Computed values

tetragonal Sc5IrIn4 [P4/mmm] / r2SCAN / heat of formation: -0.69 eV/atom
trigonal Nb3S4 [P-3m1] / HSE06+D3(BJ) (remark: doubtful: it includes the strain energy of another functional's geometry) / heat of formation: -1.38 eV/atom
tetragonal Sr4Ca3 [I4/mmm] / PET-MAD-S 1.6 (machine-learned potential) (remark: doubtful: it relaxed to a cell whose proportions differ from the given one's by over 8%) / heat of formation: 0.02 eV/atom
RuRh3 [Pm-3m] / mBEEF (remark: doubtful: it includes the strain energy of another functional's geometry) / heat of formation: 0.05 eV/atom
Ag6SiSO8 [I41/amd] / N12 (remark: doubtful: it includes the strain energy of another functional's geometry) / heat of formation: -0.96 eV/atom
monoclinic Hf2Zr3TiFeSe2 [Cm] / mBEEF (remark: doubtful: it includes the strain energy of another functional's geometry) / heat of formation: -0.59 eV/atom
tetragonal RuIrO4 [I4_1md] / r2SCAN+rVV10 / heat of formation: -1.12 eV/atom
tetragonal Mg5Au3 [I4/mcm] / LDA (remark: doubtful: it includes the strain energy of another functional's geometry) / heat of formation: -0.55 eV/atom
triclinic Ba2PN3 [P-1] / r2SCAN+D3(BJ)-ATM+SOC (remark: doubtful: it includes the strain energy of another functional's geometry) / heat of formation: -1.17 eV/atom
La2PdZn [P21/m] / HSE06 (remark: doubtful: it includes the strain energy of another functional's geometry) / heat of formation: -0.62 eV/atom
Nb2WVS8 [Pmm2] / SOGGA (remark: doubtful: it includes the strain energy of another functional's geometry) / heat of formation: -1.01 eV/atom
monoclinic TiSiGe [P2/c] / r2SCAN / heat of formation: -0.44 eV/atom
KMgSbBr6 [P312] / PBEsol / heat of formation: -1.31 eV/atom
hexagonal Mg3La3PdAu2 [P-62m] / MACE-MPA-0 (machine-learned potential) / heat of formation: -0.67 eV/atom
PbSn4STe4 [I4/mmm] / PET-OMAD-S (machine-learned potential) / heat of formation: -0.33 eV/atom
trigonal Ti4CuNiAl6 [P-3m1] / MS1 (remark: doubtful: it includes the strain energy of another functional's geometry) / heat of formation: -0.47 eV/atom
hexagonal SrAs2O6 [P6_3/mcm] / MS-PBEl (remark: doubtful: it includes the strain energy of another functional's geometry) / heat of formation: -1.74 eV/atom
orthorhombic Rh2Sn [Pnma] / SOGGA (remark: doubtful: it includes the strain energy of another functional's geometry) / heat of formation: -0.41 eV/atom
tetragonal CaY8 [I4/mmm] / PBEsol / heat of formation: 0.06 eV/atom
BaCaGe [Pnma] / LDA (remark: doubtful: it includes the strain energy of another functional's geometry) / heat of formation: -0.65 eV/atom
tetragonal ordered Hg0.5Mg0.5Se [I-42d] / OFR2 / heat of formation: -0.75 eV/atom
tetragonal Sr3Co2O4Cl2 [I4/mmm] / PBEsol / heat of formation: -2.05 eV/atom
orthorhombic HfVO4 [Pmc2_1] / r2SCAN (remark: doubtful) / heat of formation: -3.13 eV/atom
rhombohedral PtNi6 [R-3m] / PBEsol / heat of formation: 0.05 eV/atom
orthorhombic ZrMoGe [Pnma] / r2SCAN / heat of formation: -0.65 eV/atom
Ta16AgAu [C2/m] / PET-OMat-S (machine-learned potential) / heat of formation: 0.01 eV/atom
monoclinic calcium hexafluorotitanate [C2/m] / r2SCAN / heat of formation: -3.92 eV/atom
tetragonal Ga6AlN7 [I-4m2] / SevenNet-l3i5+D3(BJ) (machine-learned potential) / heat of formation: -0.74 eV/atom
monoclinic BeV2O6 [C2] / HSE06 / heat of formation: -2.44 eV/atom
monoclinic IrPt2PdSi4 [Pm] / WC (remark: doubtful: it includes the strain energy of another functional's geometry) / heat of formation: -0.70 eV/atom
tetragonal MgNb2Rh3 [P4/mmm] / r2SCAN / heat of formation: -0.49 eV/atom
trigonal InSnGaF6 [P3] / rVV10 / heat of formation: -2.40 eV/atom